Computed values

At the RPBE//r2SCAN+rVV10 level, the etch step (*Si)SiF3 + Cl(g) → *Si• + SiClF3(g) (Cl• breaking the last Si-Si back bond; once the site has reacted with 2 F2) on Si(100) 2×1 with both atoms of every dimer bearing one F (lateral cell area of 1.18 nm²) (remark: not checked against measurements; without the halogen atom's spin-orbit coupling) shows an adsorption energy before reaction (negative if bound) of -0.01 eV and an energy of the separated products relative to the separated reactants of -3.16 eV.
At the r2SCAN on r2SCAN+rVV10 geometries level, an O atom (in C2H5OZn; bonded to C and Zn) of the adsorbed product of the step O-ZnEt* + N2O → O-Zn(OEt)* + N2 (earlier: ZnEt2 binds at O-H and loses Et as C2H6) on hydroxylated (0001) slab of wurtzite ZnO (bridging OH: 5.6 nm⁻²) (coverage 0.92 × 10¹⁴ cm⁻²) (remark: the slab has an unscreened polarization field; the product may have lower forms) shows a ground-state partial charge on O from Bader analysis of -1.18 e, an O Bader charge (core-hole state, incl. hole charge) of -0.69 e and a number of electrons gained by the adsorbate on core-hole formation from Bader analysis, which overestimates the charge transfer of 0.23.
At the HSE06 ΔSCF on r2SCAN geometries level, the B–Sc complex (B$_{Mg}$–Sc$_{Mg}$) in MgO [Fm-3m] (charge 0, atom: O with 1 B at 1.50 Å and 4 Mg at 2.08 to 2.33 Å, 1.5 Å from the defect) (remark: such values missed their lab check) shows a ΔBE(O 1s) vs. defect-free bulk of 0.90 eV.
According to CCSD(T) with measured sublimation enthalpies and rev-vdW-DF2's formation energy of the solid, the reaction 1/2 [ScBr3]2(g) + 3 [AlI3]2(g) + 6 H2(g) → Al3Sc(s) + 3 AlBrI2(g) + 12 HI(g) has a reaction enthalpy at 298 K of 14.97 eV.
According to r2SCAN+rVV10, the band of the antisymmetric C-H stretch of CH3 bonded to Si (the lower in wavenumber of 2 such; one mode per cell) at the reacting site after the step O-H* + O-SiMe2(NMe2)* → (O)2SiMe2* + HNMe2 (earlier: SiMe2(NMe2)2 binds at O-H and loses NMe2 as HNMe2) on amorphous InGaZnO$_4$ slab bearing 6.9 OH per square nanometer of surface (lateral cell size 1.2 nm²) (remark: not checked against measurements; one small patch, and a learned potential made the glass; the product may have lower forms) has an IR intensity per cell from the dynamic dipole normal to the surface of 4.0 km/mol.
According to PBEsol, an NbOI$_2$-type monolayer of NbOClBr (Cl above, Br below) (fixed-lattice homogeneous switching) (remark: not checked against measurements) has a polarisation switching barrier of 14.88 meV per 8-atom cell.
According to r2SCAN+rVV10, Si on Sb's site in Al2SbAs [P-4m2] (an ordered alloy) has a Q$_{Bader}$(Si), q = 0 of -2.15 e and a Q$_{Bader}$(Si), q = -1 of -2.38 e.
According to LDA, wurtzite AlN with Ca on 8.33% of the cation sites and Zr on 8.33% of the cation sites ((0001) film at -2% biaxial strain, one quasi-random Al40Ca4Zr4N48 cell, uniform polarization reversal through the layered hexagonal structure) (remark: the same calculation in r2SCAN+rVV10 missed its lab check; real films switch at far lower fields) has a theoretical intrinsic coercivity from the steepest slope of the polarization-reversal path, forward of 38.3 MV/cm and an intrinsic switching field from the maximum slope of the energy path, backward of 36.6 MV/cm.
According to ωB97M-V/C-PCM//B3LYP-D4, hydrolysis of the Ta–O bond in the Ta$_2$O$_5$ cluster model TaO(OH)$_2$-OTaO(OH)$_2$ by H2O in aqueous solution (hydrolyzed in pure water, 6 more waters included explicitly) (remark: this method missed its lab check; the change with temperature is unreliable; the metal has fewer neighbors than in many solids, so may react far more easily than its film; the metal may hold too few waters; ωB97M-V's barriers on metals are below measured ones; forms with a further bridge, which can be much lower, were left out) has a log10 of the Eyring rate constant per bond (s⁻¹) in pure water at 80 °C of -0.1 and a log10 of the Eyring rate constant per bond (s⁻¹) in pure water at 160 °C of 2.2.
According to r2SCAN+rVV10, the reaction OH* + EtOH → OEt* + H2O (surface group's replacement) on hydroxylated rutile SnO$_2$(110) with 4.7 terminal and 4.7 bridging OH groups per nm² (1.29 nm² slab cell) (remark: sensitive to the slab's thickness) has a ΔZPE‡ (transition state minus adsorbed state) of -0.02 eV, a difference in zero-point energy between the transition state and the separated reactants of 0.03 eV, a ZPE contribution to the adsorption energy of the precursor state before reaction of 0.05 eV and a ΔE$_{ZPE}$ of the overall reaction, from separated reactants to separated products of -0.09 eV.
According to r2SCAN+rVV10 on rescaled rev-vdW-DF2 geometries, subsurface interstitial F under the Al/Ru-terminated RuAl(110) surface (the most weakly bound atom of an adsorbed layer of 5.3 F atoms/nm² (4 per cell), with the others left on the surface, most stable site 2.15 to 4.3 Å deep) (remark: the same calculation in rev-vdW-DF2 missed its lab check on pure metals; the slab may have a lower magnetic state; metastable, as a structure with a displaced host atom lies over 1 eV lower) has an energy relative to the F adatom of 3.93 eV.
According to HSE06, antisite P on the Ga sublattice (P$_{Ga}$) in zinc-blende GaP [F-43m] (N↑ − N↓ equivalent to 0 μB at q = 0 and 1 μB at q = -1) (remark: such energies were too low in their lab check) has a vertical photoionization energy for electron emission from charge state -1 of 0.58 eV and an E$_{em}$^vert (h⁺ capture, initial q = -1) of 1.68 eV.
According to LAK on r2SCAN geometries, an In atom (bonded to 5 O; 3.86 Å from the defect) at an O vacancy with one H 2.6 Å away (charge -1; as H on metal; the missing O was bonded to 2 In and 1 Zn; the metals nearest to the vacant site are Zn at 1.7 Å, In at 1.7 Å, In at 1.9 Å, In at 3.2 Å and Zn at 3.7 Å) in amorphous indium zinc oxide with an atomic In:Zn ratio of 1:2 (remark: such values missed their lab check, which had only other elements; a learned potential made the glass; metals trap two of the electrons, and in HSE06 such forms are almost never as stable as charge +1) has a ¹¹⁵In quadrupolar coupling constant C_Q of 188 MHz.
At the harmonic transition-state theory on r2SCAN+rVV10//rev-vdW-DF2 level, the reaction Hf(MeCp)2* → Hf(cyclo[C(CH2)CHCHCHCH])(MeCp)* + H* on Hf/N-terminated HfN(100) (remark: the same calculation in rev-vdW-DF2 missed its lab check on barriers; an adsorbate's ring lies on the surface, and has nearly left its metal; the barrier may be too low, as DFT didn't follow the whole path) shows a log₁₀(k_−1/s⁻¹), reverse step, per site with θ = 1 for each reacting adsorbate, T = 300 °C of -4.3.
At the PBEsol on HSE06 geometries level, Al on Hf's site next to interstitial H in HfZrO4 [Pc] (polar orthorhombic phase, Hf and Zr in alternate (001) planes, charge +1, spin 1/2, about C1 symmetry, nucleus: O with 1 Hf at 2.13 Å, 1 Al at 2.14 Å and 1 Zr at 2.28 Å, with the most spin) (remark: a lower, rearranged state exists) shows an isotropic hyperfine interaction with the oxygen-17 nucleus of -24.7 MHz, an electron–nuclear dipolar coupling constant T for ¹⁷O (A∥ = A$_{iso}$ + 2T) of -85.5 MHz, a nuclear quadrupole coupling constant of ¹⁷O of -8.50 MHz and a N↑ − N↓ in the atom's Voronoi cell of 0.570 electrons.
At the HSE06 level, Au on Al's site in wurtzite AlN [P63mc] (net spin 1 μB at charge -1 and 0 μB at charge -2) shows a total mass-weighted distortion ΔQ (-1/-2) of 3.08 amu^½ Å and a maximum displacement of any atom between the q = -1 and q = -2 geometries of 0.25 Å.
According to r2SCAN, P bound to the N vacancy in TaN [P-6m2] (P coordination: 6 Ta + 8 N) has a lowest of the three local vibrational mode energies of P (host atoms fixed) of 63 meV, a second-lowest of the three local vibrational mode energies of P (host atoms fixed) of 63 meV and an energy of the highest of the three local vibrational modes of P in a frozen host lattice of 69 meV.
According to HISS, N on O's site next to Ta on Hf's site in monoclinic HfO2 [P21/c] (on the O site with 3 Hf neighbours at a mean 2.08 Å, net spin 1 μB at charge +3 and 0 μB at charge +2, in a metastable form at charge +2) (remark: one charge is never the lowest (negative U); the pair isn't bound at some charges; such values missed their lab check) has a vertical luminescence energy for conduction-band electron capture, initial defect charge +3 of 2.81 eV and a vertical photoionization energy for electron emission from charge state +2 of 5.60 eV.
According to r2SCAN, an interstitial Sr in organosilicate glass (SiCOH), CH3/Si = 1/3 (net charge +1, mean of per-cell minimum-energy sites) (remark: this method missed its lab check; the glass is a bond-switching model) has a NN distance around Sr of 2.32 Å.
According to PBEsol on rescaled r2SCAN geometries, a free-standing 0.93 nm thick (0001) film of Ti [P63/mmc] (4 atomic layers, 300 K, current along [11-20]) (remark: not checked against measurements; the relaxation wasn't fully converged; functionals differ widely on its moments) has a width-normalized ballistic conductance of 12.1 G₀/nm, an area-specific ballistic conductance G$_{bal}$/A of 1.02 ×10¹⁵ S/m², a ballistic conductance per area normalized to the bulk value of 1.56, a relative conductivity σ/σ$_{bulk}$ (constant-τ approximation, same τ for both) of 1.25 and a majority-spin ballistic conductance fraction G$_{maj}$/(G$_{maj}$ + G$_{min}$) of 42 %.
According to r2SCAN, Cl_O in amorphous In-Ga oxide (In:Ga = 1:5) (site average) (remark: a learned potential made the glass; not checked against measurements) has an O-vacancy filling reaction energy vs. ½Cl$_2$ (q$_{empty}$ = 0, q$_{filled}$ = +1, E$_F$ at CBM, favorable below zero) of -2.05 eV.
At the harmonic transition-state theory on r2SCAN+rVV10//rev-vdW-DF2 level, the reaction Al(N(CH3)2)Cl* → Al(N(CH3)2)* + Cl* on Al-terminated NiAl(100) (remark: the same calculation in rev-vdW-DF2 missed its lab check on barriers) shows a log10 of the forward rate constant in s⁻¹ at 200 °C of 5.9, a log10 of the forward rate constant in s⁻¹ at 300 °C of 7.0, a log10 of the forward rate constant in s⁻¹ at 400 °C of 7.8 and a log₁₀(k_−1/s⁻¹), reverse step, per site with θ = 1 for each reacting adsorbate, T = 300 °C of 6.7.
According to one-shot HSE06 on r2SCAN+rVV10 orbitals and geometries, a free-standing Hf$_{0.5}$Zr$_{0.5}$O$_2$ slab (parent phase: monoclinic P21/c, orientation: (001), cation layers: 6) (Hf and Zr in alternate planes, 2×1 cell, bare, doped with 1 Ti for Hf per 53 Å² cell, dopants in the second cation layer at the face with the lower vacuum level before doping) (remark: not checked against measurements) has a dopant solution energy (rutile TiO$_2$ consumed, monoclinic HfO$_2$ formed) of 0.175 eV per Ti.
According to r2SCAN+rVV10, initially bare InP(110), after adsorbing 10.9 Cl per nm² (1.47 nm² cell) (remark: a rebuilt layer, which a real surface needn't reach; from a provisional projection) has an ICOHP_avg,after of retained In–P back bonds for surface In coordinated by 1 added Cl of -4.63 eV.
At the HISS level, interstitial O near the interface of amorphous Al2O3 on amorphous In3GaZn2O8 (1.3 Å into the amorphous Al2O3 from interface 1, bonded to 2 O at charge +2, bonded to 3 Al at charge -2, Fermi level at the VBM of amorphous In3GaZn2O8, against O2 molecules) (remark: one site in one model; includes a wider rearrangement of the stack; not checked against measurements) shows an E$_f$ (q = +1) of -0.44 eV.
At the r2SCAN+rVV10//rev-vdW-DF2 level, the elementary step SiH$_2$Cl$_2$* → SiHCl$_2$* + H* on the Si termination of Mo$_3$Si(110) at 14.8 nm⁻² F precoverage (simulation cell of 1.35 nm² in the surface plane) (remark: the same calculation in rev-vdW-DF2 missed its lab check on clean surfaces' barriers; the layer has a lower arrangement that the search missed; the surface itself rearranges; counts from the reactant's rearranged layer; may include a further rebuilding of the surface; it binds differently on the clean surface) shows a transition-state energy relative to that on the clean surface, both referenced to the gas phase of 2.47 eV.
According to r2SCAN+rVV10, one Cd atom on free-standing graphene with a six-atom hole (one ring) whose 6 rim atoms each carry one F (where it lands) has a Bader charge on the Cd atom of 0.04 e, a site-projected moment of Cd (Hirshfeld scheme) of 0.00 μ_B, a total magnetization of 0.0 μ_B and a r$_{min}$(Cd–F) of 3.31 Å.
At the r2SCAN+rVV10 level, the reaction Al-O + HCl → Al-Cl + H-O of one molecule with one Al-O bond in glassy Zr$_2$Al$_2$O$_7$ (post-reaction, one 2.08 Å Al–O bond taken as typical, attacked Al bonded to 5 O, leaving O to 2 Al and 2 Zr angled at 91°, 94°, 109° from the bond) (remark: a learned potential made the glass; other bonds change too; the molecule falls apart with no barrier) shows a d(Al–O) between the attacked and leaving atoms of 3.15 Å, a distance of the molecule's chlorine atom from the attacked aluminum atom of 2.41 Å, a d(Cl_molecule–H_transferred) of 3.60 Å and an interatomic distance between the departing O and the migrating H of 0.98 Å.
According to HSE06 on r2SCAN geometries, a Zn atom (bonded to 5 O at 2.02 to 2.10 Å) in amorphous In-Zn oxide (In:Zn = 2:1) (defect-free, quenched sample 3) (remark: such values missed their lab check; a learned potential made the glass) has a ⁶⁷Zn quadrupolar coupling constant C_Q of 20.8 MHz.
At the HSE06 level, a Ge vacancy with added 2 H near the interface of pseudomorphic Si0.5Ge0.5 on Si(001) (3.5 Å into the Si0.5Ge0.5 from interface 1) (remark: one site in one model; not checked against measurements) shows an E$_{pass}$ (vs. H$_2$ molecules, E$_F$ at Si$_{0.5}$Ge$_{0.5}$ midgap, exothermic if negative) of -1.27 eV.
At the transition-state theory with Eckart tunneling on PBE0-D3(BJ)//ωB97X-D3(BJ) level, the gas-phase protolysis BH(CH3)2 + H2 → BH2CH3 + CH4 (remark: the same calculation in ωB97M-V missed its lab check on rates) shows a log10(k$_∞$/cm³ molecule⁻¹ s⁻¹) at 100 °C of -23.7, a log10(k$_∞$/cm³ molecule⁻¹ s⁻¹) at 200 °C of -21.4, a log10(k$_∞$/cm³ molecule⁻¹ s⁻¹) at 300 °C of -19.8 and a log10(k$_∞$/cm³ molecule⁻¹ s⁻¹) at 400 °C of -18.7.
At the r2SCAN+rVV10 level, single Sr atom on freestanding 1H-MoTe$_2$ monolayer with an Te divacancy formed by removing the top and bottom Te atoms of one column (remark: this method missed its lab check) shows an adsorption energy at the most stable site, relative to the isolated atom (positive = bound) of 4.14 eV, a ΔE$_{TS}$ for atom permeation, referenced to the gas-phase atom of -2.28 eV, a formation energy at the most stable site, referenced to bulk Sr of -2.16 eV, a saddle-point energy for Sr permeation through the sheet, relative to bulk Sr of -0.30 eV, a relative energy of the deepest site (zero: adatom on pristine sheet) of -2.71 eV and an E$_{TS}$ for penetration vs. adatom on the pristine sheet of -0.86 eV.